Computed values

Co2CaSi2N (space group I4/mmm, No. 139), B_N defect, on 1 of 5 sublattice sites by GGA-PBEsol → substitution energy 3.37 eV
Sc4AgCu (space group P4/mmm), Cd substituting for Cu, 1 in 4 by r²SCAN (remark: doubtful) → substitution energy -0.03 eV